Compound, Space group, System, Functional, Remark, Result
"fluorinated bixbyite Y2O3(111), with 3.1 bridging F per nm²", -, "C atom (in C5HF6O2; bonded to 3 F and C; C-F 1.33 to 1.38 Å, C-C 1.53 Å) of reacted hexafluoroacetylacetone (enol) (split into C5HF6O2 (on Y) and H (on O)), coverage 0.52 per nm²", HSE06 ΔSCF on r2SCAN+rVV10 geometries, "not checked against measurements; other products may be lower; less sure, as electrons probably drifted into a level that the hole pulls down", "chemical shift of the carbon 1s binding energy relative to carbon bound to 3 F and C in Hhfac vapour, with its heavy neighbours 1.32, 1.34, 1.35 and 1.54 Å away -1.01 eV"
amorphous Ga-Zn-O with Ga:Zn = 1:1, -, "O atom (bonded to 1 Ga and 3 Zn at 1.87 to 2.14 Å), defect-free, quenched sample 3", HSE06 on r2SCAN geometries, such values missed their lab check; a learned potential made the glass, ¹⁷O QCC (C_Q) 3.02 MHz
reaction Ru(tmm)* → Ru* + tmm* on Al/Ru-terminated RuAl(110), -, tmm: trimethylenemethane, harmonic transition-state theory on r2SCAN+rVV10//rev-vdW-DF2, the same calculation in rev-vdW-DF2 missed its lab check on barriers; the slab's lower magnetic state isn't used, "log10 of the forward rate constant in s⁻¹ at 200 °C 2.5; log10 of the forward rate constant in s⁻¹ at 300 °C 4.3; log10 of the forward rate constant in s⁻¹ at 400 °C 5.6; log10 of the reverse rate constant in s⁻¹ at 300 °C, per site at unit coverages 8.7"
non-crystalline In–Ga–Zn oxide with [In]:[Ga]:[Zn] = 10:1:1, -, "In atom (bonded to 5 O; 3.17 Å from the defect) at interstitial H (charge -1; as H on metal; nearest metals In at 1.8 Å, Zn at 2.2 Å, In at 2.8 Å, In at 3.2 Å and In at 3.2 Å)", r2SCAN, "such values missed their lab check, which had only other elements; a learned potential made the glass; usually not the lowest form at this charge; includes a lasting rearrangement of the glass", quadrupole coupling constant C_Q of ¹¹⁵In 241 MHz; η (EFG) 0.40
"hydroxylated monoclinic HfO2(001), with 7.6 bridging OH per nm²", -, "Cl atom (bonded to Cl) of intact adsorbed Cl2, coverage 0.95 per nm²", HSE06 ΔSCF on r2SCAN+rVV10 geometries, "not checked against measurements; less sure, as electrons probably drifted into a level that the hole pulls down", Cl 2p3/2 core-level shift (CLS) from Cl bonded to Cl in the free Cl2 molecule -3.07 eV
tetragonal strontium titanium trioxide, I4/mcm, "pair made of Al on the Ti site and the H interstitial, charge +1, spin 1/2, about C1 symmetry, nucleus: H with 1 O at 0.97 Å and 2 Sr at 2.44 to 2.46 Å, part of the defect, 2.55 Å from the atom with the most spin", r2SCAN on HSE06 geometries, some of the distortion may be the host's own, A_iso(¹H) 0.60 MHz; T(¹H) (A∥ = A_iso + 2T) 4.22 MHz; net spin within the atom's Voronoi cell -0.004 electrons
bare (11-20) face of 4H-SiC, -, "Cl atom (bonded to Si of the surface) of reacted HCl (split into Cl (on Si) and H (on C)), coverage 0.93 per nm²", PBEsol ΔSCF on r2SCAN+rVV10 geometries, other products may be lower, "E_B(Cl 2p3/2) (adsorbate-free surface E_vac = 0, calibrated to one experimental line) 204.11 eV"
non-crystalline In–Ga–Zn oxide with [In]:[Ga]:[Zn] = 3:2:1, -, "O atom (bonded to 3 In and 1 Ga; 3.45 Å from the defect) at interstitial H (charge +1; as a hydroxyl; nearest metals Ga at 2.4 Å, In at 2.6 Å, Ga at 2.7 Å, Ga at 2.7 Å and In at 3.2 Å)", LAK on r2SCAN geometries, such values missed their lab check; a learned potential made the glass, ¹⁷O QCC (C_Q) 2.57 MHz
amorphous In-Zn-O with In:Zn = 2:1, -, "In atom (bonded to 5 O at 2.09 to 2.24 Å), defect-free, quenched sample 6", r2SCAN, "such values missed their lab check, which had only other elements; a learned potential made the glass", quadrupole coupling constant C_Q of ¹¹⁵In 159 MHz; η (EFG) 0.56
Ge(111) with a monolayer of H (one on each outermost Ge atom), -, "etch step (*Ge)GeH2F → *GeF + GeH2(g) (GeH2 leaving), 1.25 nm² cell", HSE06-D3(BJ)//r2SCAN+rVV10 with a CCSD(T) cluster correction, r2SCAN+rVV10 missed its lab check on barriers; the products lie above the transition state; the saddle covers only part of the step, "E_a 1.77 eV; overall energy barrier (largest increase from any state to a subsequent one, including desorption) 2.35 eV"
a 6-atom Fe cluster on bare MgO(100), -, lowest heaped or upright form, r2SCAN+rVV10, -, shortest Fe-Fe bond length in the cluster 2.26 Å; shortest interatomic distance to O in the surface 1.93 Å; total Bader charge of the cluster -0.23 e; cluster net spin magnetic moment from Hirshfeld analysis 17.9 μ_B; adhesion energy from a single-point free-cluster reference at the supported geometry (positive if bound) 3.47 eV
the gas-phase ligand exchange NiH(tmeda)Cl + BH3 → NiH2(tmeda) + BH2Cl, -, tmeda: tetramethylethylenediamine, PBE0-D3(BJ)//ωB97X-D3(BJ), not checked against measurements; a ground state's spin is unsure, enthalpy change of the reaction at 298 K 50.0 kJ/mol